Simulation summary

Task: estimate the r2SCAN result for an In atom (with a share of the trapped electrons; neighbours O at 2.18, 2.19, 2.20 and 2.30 Å; nearest metal In at 3.03 Å; 1.41 Å from the defect) at an O vacancy with one H 3.4 Å away (charge -1; as H on metal; the missing O was bonded to 1 In, 1 Ga and 2 Zn; the metals nearest to the vacant site are In at 1.4 Å, In at 2.1 Å, In at 2.1 Å, Zn at 3.0 Å and Ga at 3.4 Å) in amorphous In-Ga-Zn oxide (In:Ga:Zn = 4:2:3) (remark: such values missed their lab check, which had only other elements; a learned potential made the glass; metals trap two of the electrons, and in HSE06 such forms are almost never as stable as charge +1; the sign means little, as η is near 1).
Answer: ¹¹⁵In quadrupolar coupling constant C_Q -117 MHz and quadrupolar asymmetry parameter ηQ 0.96

Task: estimate the HISS result for substitutional nitrogen (N_O) near the interface in an amorphous Al₂O₃-on-InGaZnO₄ stack, both layers amorphous (2.7 Å deep in the a-InGaZnO₄ layer measured from interface 2, bonded to 1 Ga, 2 In and 1 Zn) (remark: one site in one model; a metastable level in HSE06; the glass itself may hold the carrier; the defect moves or rebonds away from this site; a nearby site is lower; a lower state of another sort isn't counted; includes a wider rearrangement of the stack; not converged with the cell's size; an unsure charge correction; the same calculation in HSE06 missed its lab check).
Answer: (+4/+3) charge transition level above the VBM of amorphous InGaZnO₄ 3.50 eV

Q: What does PBE0-D3(BJ)//ωB97X-D3(BJ) give for the reactant complex of the gas-phase oxidative addition Rh(C2H4)(acac) + HF → RhH(C2H4)(acac)F (singlet; acac: acetylacetonate) (remark: not checked against measurements)?
A: The ΔH(298 K) relative to separated reactants is -52.9 kJ/mol.

Task: estimate the PBEsol result for NbN (niobium nitride) (space group Fm3̄m) (one-dimensional strain normal to (111), laterally clamped) (remark: in r2SCAN the structure is unstable, or nearly so, even before it's strained).
Answer: true tensile stress at 18% strain 49.6 GPa, true tensile stress at 21% strain 54.9 GPa, true tensile stress at 24% strain 60.3 GPa, true tensile stress at 27% strain 65.3 GPa, true tensile stress at 30% strain 70.0 GPa and true tensile stress at 33% strain 74.1 GPa

Task: estimate the HSE06-D3(BJ)//r2SCAN+rVV10 with a ωB97M-V cluster correction result for the etch step (*Si)SiF3 + Br(g) → *Si• + SiBrF3(g) (Br• breaking the last Si-Si back bond; once the site has reacted with 2 F2) on Si(100)-(2×1), with one F on each dimer atom (1.18 nm² cell) (remark: r2SCAN+rVV10 missed its lab check on barriers; a barrierless path may exist; its electronic state is in doubt; semilocal DFT tends to lower or remove radicals' barriers; without the halogen atom's spin-orbit coupling).
Answer: transition-state energy relative to the separated reactants 0.45 eV

Task: estimate the rev-vdW-DF2 result for the band of the C-N stretch of NH bonded to C and Si (mixed with the rock of CH3 bonded to C; Si-N stretch of NH bonded to C and Si; one mode per cell) at the reacting site before the step O-SiH2(NHtBu)* + H2O → O-SiH2(OH)* + tBuNH2 (earlier: SiH2(NHtBu)2 binds at O-H and loses NHtBu as tBuNH2) on amorphous InGaZnO₄ with 6.9 OH/nm² (A_cell = 1.2 nm²) (remark: not checked against measurements; one small patch, and a learned potential made the glass).
Answer: IIR per cell (E ⊥ surface) 3.7 km/mol

Task: estimate the rev-vdW-DF2 result for the elementary step HCOOH* → COOH* + H* over Mo(321) in the presence of 1.2 adsorbed PhEt molecules per nm² (1.67 nm² cell, PhEt: ethylbenzene) (remark: this method missed its lab check on clean surfaces' barriers; the clean surface's cell may differ in width).
Answer: ΔETS relative to the clean surface (gas-phase reference for both) -0.01 eV

Task: estimate the spin-polarized r2SCAN+rVV10 on geometries relaxed without spin result for a shorted capacitor of polar (Pca21) Hf0.5Zr0.5O2 (001) on Ti-ended TiN(111) and under Pd(111) (8 cation planes thick, ordered alloy, rock-salt TiN and fcc Pd strained to fit the film, abrupt single-domain model, polarization counted from cubic fluorite, at the bottom electrode) (remark: the same calculation in r2SCAN+rVV10 missed its lab check; the top electrode is strained by up to 5.4%; includes any change in the interface's bonding).
Answer: change in electron Schottky barrier height on polarization reversal (P away from minus toward the electrode) 0.82 eV

Task: estimate the r2SCAN ΔSCF on r2SCAN+rVV10 geometries result for a C atom (in C2H5S; bonded to 2 H, C and S) of reacted EtSH (split into C2H5S (on Si) and H (on C)) on bare 4H-polytype SiC(112̄0) (surface coverage 0.93 nm⁻²) (remark: not checked against measurements; other products may be lower).
Answer: C 1s binding energy shift referenced to C bonded to 2 H, C and S in gaseous ethanethiol -1.42 eV, initial-state part of the C 1s shift (relative to C bonded to 2 H, C and S in gaseous EtSH) 0.58 eV and final-state (screening) part of the C 1s shift (relative to C bonded to 2 H, C and S in gaseous EtSH) -2.00 eV

Q: What does HSE06 on r2SCAN geometries give for α-Ga₂O₃ (R-3c) with Ce/(Ce+Ga) = 6.25% (2.6×10²¹ cm⁻³) (periodic dopants in the neutral charge state, lattice vectors of the r2SCAN-relaxed undoped host, spin-orbit effects omitted) (remark: not checked against measurements; the valence band edge is ill-defined)?
A: The dopant-induced shift ΔE of the lowest-lying sublevel of the minority-spin valence-band edge is -0.092 eV, the VBM spectral weight in the lowest of its split levels (minority spin) is 40 %, the doping-induced shift of the second-lowest level of the split valence band edge (minority spin) is -0.004 eV and the spectral weight of the second-lowest-energy component of the split valence band maximum in the minority-spin channel is 39 %.

Task: estimate the r2SCAN-D4//ωB97X-D3(BJ) result for the gas-phase dissociative electron attachment e⁻ + WO2(OtBu)2 → WO(OtBu)2 + O⁻ (remark: not checked against measurements).
Answer: reaction threshold energy from thermochemistry at 0 K 5.83 eV

Task: estimate the r2SCAN result for S substituting for Cu at the Σ5 (310)[001] symmetric tilt grain boundary in θ-CuAl₂ (1 solute atom per 0.91 nm²) (remark: not checked against measurements).
Answer: free-surface segregation energy from its most stable form, off the lattice sites beside an empty Cu site, in bulk CuAl2 (negative if bound) (solute at its most stable site on either fracture surface) -2.51 eV

Task: estimate the HSE06 (relaxed in HSE06) result for the Cl_O defect in a-In-Ga-Zn-O with a cation ratio of In:Ga:Zn = 5:1:6 (mean of the values at the individual sites) (remark: a learned potential made the glass; not checked against measurements; a lower hop is often missed; one hop doesn't show how mobile it is; the sites that gave a value needn't be typical).
Answer: lowest barrier to a single site-to-site hop of Cl, q = +1 1.52 eV

Task: estimate the r2SCAN result for Ni incorporated on the Zr sublattice (Ni_Zr) in baddeleyite (zirconia) (overall spin moment 2 μB when the defect charge is +2, 1 μB when it is +1, metastable arrangement when it is +1) (remark: the same atoms are lower as another defect; one charge would lose its carrier to a band; such values missed their lab check).
Answer: effective phonon frequency ħΩ for charge state +2 in the +2/+1 configuration coordinate diagram 29 meV, Franck–Condon shift dFC in charge state +1, from the geometry of charge state +2 0.70 eV, SHR in charge state +1, from the geometry of charge state +2 15, effective phonon frequency ħΩ for charge state +1 in the +2/+1 configuration coordinate diagram 36 meV and FWHM at 0 K of the luminescence from electron capture by a centre of charge +2 0.42 eV

Q: What does LAK on r2SCAN geometries give for Si₃Ge in the P-4m2 structure with 2.08% substitution of Si by V (7.5×10²⁰ cm⁻³) (ordered alloy, periodic neutral dopants, site beside 2 Si and 2 Ge, undoped r2SCAN lattice, site symmetry mm2, no SOC) (remark: not checked against measurements; another form is close in energy, and other methods may prefer it)?
A: The shift of the valence band maximum on doping, referenced to the host atomic cores is -0.158 eV, the band-unfolding weight of the VBM state is 81 %, the V character of the VBM is 13 %, the VBM spin splitting (minority − majority) is 0.124 eV, the EC(doped) − EC(undoped) with the host cores aligned is 0.056 eV and the conduction-band-edge spectral weight after doping is 84 %.

Task: estimate the HSE06-D3(BJ)//r2SCAN+rVV10 result for the reaction O-H* + AlMe3 → O-AlMe2* + CH4 (first ligand exchange) on hydroxylated m-HfO₂(1̄11) (2.3 terminal OH, 2.3 bridging OH and 2.3 H₂O per nm²) (lateral cell area of 1.31 nm²) (remark: r2SCAN+rVV10 missed its lab check on barriers).
Answer: transition-state energy relative to the separated reactants -1.16 eV and Ea,rev (from adsorbed products) 2.24 eV

Task: estimate the G0W0@ωB97X-D3(BJ)//ωB97X-D3(BJ) result for gaseous Cr(CO)2 (name: dicarbonylchromium) (remark: not checked against measurements; spin-contaminated).
Answer: IE of occupied level 7, numbered from the top with degenerate levels merged 13.7 eV, IE of occupied level 8, numbered from the top with degenerate levels merged 13.7 eV, IE of occupied level 9, numbered from the top with degenerate levels merged 14.4 eV, IE of occupied level 10, numbered from the top with degenerate levels merged 15.5 eV, IE of occupied level 11, numbered from the top with degenerate levels merged 16.0 eV and IE of occupied level 12, numbered from the top with degenerate levels merged 16.7 eV

Task: estimate the r2SCAN result for W incorporated on the Si sublattice (W_Si) in Pd₂Si (palladium silicide) (space group P6̄2m) (lowest-energy inequivalent site) (remark: not checked against measurements).
Answer: heat of solution of tungsten (references: bulk W and bulk Si) 3.67 eV

Task: estimate the HISS result for a Ga vacancy near the interface of pseudomorphic Al0.25Ga0.75N on GaN(0001) (6.1 Å into the Al0.25Ga0.75N from interface 2, the N face, (000-1), of GaN against Al0.25Ga0.75N, at a site bonded to 4 N) (remark: one site in one model; the same calculation in HSE06 missed its lab check).
Answer: effective correlation energy U_eff at charge state -1 0.51 eV and effective correlation energy U_eff at charge state -2 0.47 eV

Q: What does r2SCAN give for Si3N4 (space group P31c) (α-Si3N4-type structure, in shear on (0001) along [-12-10], other stresses relaxed) (remark: the indices depend on the axes' setting, which may be turned 180° about c from the usual one; on a coarse k-mesh that may miss the band edges)?
A: The Eg at the highest stress reached with r2SCAN is 3.49 eV.

Q: What does RPBE//rev-vdW-DF2 give for the dissociation of adsorbed SiF₂CH₃ into adsorbed SiFCH₃ and F on Ni/Si-terminated NiSi(010) (b < a < c setting)?
A: The forward activation barrier from the adsorbed reactant is 0.54 eV.

Q: What does LAK on r2SCAN geometries give for the 78 O atoms in non-crystalline Ga-Zn oxide of metal composition Ga:Zn = 1:5 (quenched structure 4, no defects) (remark: such values missed their lab check; a learned potential made the glass)?
A: The average magnitude of the ¹⁷O quadrupole coupling constant C_Q over all O atoms is 2.85 MHz, the average magnitude of C_Q(¹⁷O) for the 25 O atoms bonded to 3 metals is 4.19 MHz and the average magnitude of C_Q(¹⁷O) for the 53 O atoms bonded to 4 metals is 2.23 MHz.

Task: estimate the HSE06 result for a Nb–vacancy defect pair (Nb_Sn–Vac_Sn) in rutile tin dioxide (charge -2, spin 1/2, about C1 symmetry, nucleus: Sn with 6 O at 1.93 to 2.12 Å, 2.1 Å from the atom with the most spin) (remark: the isotropic part lacks core polarization).
Answer: ¹¹⁹Sn isotropic hyperfine parameter 153 MHz and anisotropic ¹¹⁹Sn hyperfine coupling constant b (A∥ = a + 2b) 6.04 MHz

Q: What does r2SCAN give for Hf at the coincidence interface between Ru(0001) and β-Si₃N₄(0001) (1 solute per 1.58 nm², 25:3 surface unit cell match, twist angle 30°, Si₃N₄ strain 2.6% and 2.6%) (remark: this method missed its lab check; an idealized interface, with no sites tried inside the Si3N4; the fracture surfaces are metastable)?
A: The Rice-Wang change in work of separation per solute atom, solute on the Ru fracture surface (negative if embrittling) is 0.62 eV and the ΔW_sep per unit area, solute staying with the Ru slab on separation is 0.06 J/m^2.

Task: estimate the rev-vdW-DF2 result for the reaction Ni(EtCp)2* → Ni(EtCp)* + (EtCp)* on Al-terminated NiAl(100) (remark: DFT didn't follow the whole path).
Answer: TS Ni···C distance (bond cleavage) 2.15 Å, transition-state imaginary-mode wavenumber with immobile slab atoms, sign dropped 39 cm^-1, net atomic Bader charges summed over the adsorbate in the transition state -1.97 e and ΔZPE‡ (forward) -0.13 eV

Task: estimate the PBEsol result for polar o-Hf₀.₅Zr₀.₅O₂ co-doped on the cation sublattice with Ba (3.12%) and Ta (6.25%) (zero stress, single Zr₁₅Hf₁₄Ta₂BaO₆₄ SQS, single domain, axis 1 ∥ long axis, axis 3 ∥ P (fluorite reference)) (remark: not checked against measurements).
Answer: piezoelectric constant e33 -1.49 C/m², piezoelectric constant e31 -1.80 C/m², piezoelectric constant e32 -1.63 C/m², piezoelectric constant e15 -0.21 C/m² and piezoelectric constant e24 0.83 C/m²

Task: estimate the r2SCAN result for an Al–N defect pair (Al_Ga–Nᵢ) in wurtzite gallium nitride (charge +3, C3v symmetry, local vibrational mode: the highest of 6, mainly a stretch of N-N).
Answer: fraction of the mode's kinetic energy localized on the defect's N atom 0.51, squared amplitude of the normalized mass-weighted eigenvector on one N atom at a distance of 1.12 Å from the defect N 0.49 and tilt of the defect N atom's oscillation direction away from the c-axis 0 degrees

Q: What does HSE06 on r2SCAN geometries give for an O atom (bonded to 2 In and 2 Ga; 3.74 Å from the defect) at an O vacancy (charge 0; the missing O was bonded to 3 In and 1 Ga; nearest metals Ga at 1.6 Å, In at 2.1 Å, In at 2.6 Å, In at 2.6 Å and Ga at 3.6 Å) in non-crystalline In-Ga oxide of metal composition In:Ga = 1:1 (remark: such values missed their lab check; a learned potential made the glass)?
A: The C_Q (e²qQ/h) of ¹⁷O is 2.42 MHz.

Q: What does rev-vdW-DF2 give for an isolated N adatom on the bare RuO₂(110) surface (remark: not checked against measurements; one such structure, met by chance)?
A: The adsorption energy of the atom from vacuum, after it has incorporated into or reconstructed the surface is -4.652 eV.

Q: What does LAK on r2SCAN geometries give for an O atom (bonded to 3 Ga; 3.43 Å from the defect) at an O vacancy (charge +2; the missing O was bonded to 3 Ga; nearest metals Ga at 1.8 Å, Ga at 2.4 Å, Ga at 2.6 Å, Ga at 2.9 Å and Ga at 3.3 Å) in non-crystalline Ga-Zn oxide of metal composition Ga:Zn = 5:1 (remark: such values missed their lab check; a learned potential made the glass; includes a lasting rearrangement of the glass)?
A: The C_Q (e²qQ/h) of ¹⁷O is 4.88 MHz.

Q: What does HISS give for Ti incorporated on the Y sublattice (Ti_Y) in cubic yttrium oxide (space group Ia3̄) (Y site in a shell of 6 O, mean radius 2.28 Å, charge states +1 and 0 with net moments of 0 μB and 1 μB respectively)?
A: The generalised configuration coordinate offset ΔQ between the +1 and 0 charge states is 1.65 amu^½ Å and the max. atomic displacement, +1/0 is 0.14 Å.

Q: What does r2SCAN+rVV10//rev-vdW-DF2 give for the reaction W((CH3)3CN)2(N(CH3)2)2(g) + 12 O3(g) → W(s) + 12 CO(g) + 15 H2(g) + 2 N2(g) + 12 O2(g) (remark: this method missed its lab check, putting depositions too far uphill)?
A: The reaction energy without zero-point or thermal corrections is -22.25 eV, the Gibbs reaction energy at 200 °C, all gases at 1 bar each is -44.49 eV, the Gibbs reaction energy at 300 °C, all gases at 1 bar each is -48.39 eV and the Gibbs reaction energy at 400 °C, all gases at 1 bar each is -52.28 eV.